DFT results

Task: estimate the r2SCAN result for Li_i[0] in Cd3Pb4Se8Sn (Pm, monoclinic) (32-atom cell).
Answer: largest shift of a host atom 0.371 Å

Q: What does r2SCAN give for a neutral B interstitial in Ti3NbRu4 (P4/mmm) (32-atom cell)?
A: The largest shift of a host atom is 0.331 Å.

Q: What does r2SCAN give for Si_Ti[0] (next to 3 Ni, 7 Si and 2 Ti) in HfNi3Si5Ti3 (Pm, monoclinic) (24-atom cell) (remark: doubtful: a reported test of magnetic order or of stability may not show what is said of it)?
A: The largest shift of a host atom is 1.491 Å.

Q: What does r2SCAN give for Fr_i[0] in FrMnSb (P4/nmm, tetragonal) (24-atom cell)?
A: The largest shift of a host atom is 0.651 Å.

Task: estimate the r2SCAN result for Ca_Te[0] in ordered Sr0.5Ca0.5Te2 (P4/nbm, tetragonal) (24-atom cell).
Answer: largest shift of a host atom 0.612 Å

Q: What does r2SCAN give for F_i[0] in ordered ZnS0.2Se0.6Te0.2 (Cm, monoclinic) (30-atom cell)?
A: The largest shift of a host atom is 0.239 Å.

Task: estimate the r2SCAN result for Al_i[0] in Al5AsGaP5 (Pm, monoclinic) (24-atom cell).
Answer: largest shift of a host atom 1.665 Å

Task: estimate the PBEsol result for Vac_Ge[0] in ordered AgSn0.5Ge0.5Br3 (R3, rhombohedral) (40-atom cell) (remark: doubtful: a reported test of magnetic order or of stability may not show what is said of it).
Answer: largest shift of a host atom 2.275 Å

Task: estimate the HSE06 result for a neutral Cl interstitial in RbKTl2Cl4 (P2/m) (32-atom cell).
Answer: largest shift of a host atom 0.634 Å

Q: What does r2SCAN give for Vac_In[0] (next to 2 N) in AsGa2In2N3 (Cm, monoclinic) (32-atom cell)?
A: The largest shift of a host atom is 0.545 Å.

Q: What does r2SCAN+D3(BJ) give for a neutral H interstitial in Hf3S4Te2 (P-3m1) (36-atom cell)?
A: The largest shift of a host atom is 0.154 Å.

Task: estimate the r2SCAN result for He_i[0] in CuGeSr (P-6m2, hexagonal) (24-atom cell).
Answer: largest shift of a host atom 0.152 Å